DFT results

1. amorphous InGaZnO4 of low density (5.24 g/cm³), O atom (of a hydroxyl; neighbours Ga at 1.96 Å (which has 4 O), Zn at 2.04 Å (5 O), In at 2.52 Å (6 O); H at 0.984 Å; 0.98 Å from the defect) at interstitial H (charge +1; as a hydroxyl; nearest metals Ga at 2.4 Å, Zn at 2.5 Å, In at 2.9 Å, Zn at 2.9 Å and Zn at 3.0 Å): r²SCAN (remark: such values missed their lab check; a learned potential made the glass; includes a lasting rearrangement of the glass) ¹⁷O quadrupole coupling C_Q (eQV_zz/h) -5.18 MHz, asymmetry ηQ of the quadrupole coupling tensor 0.71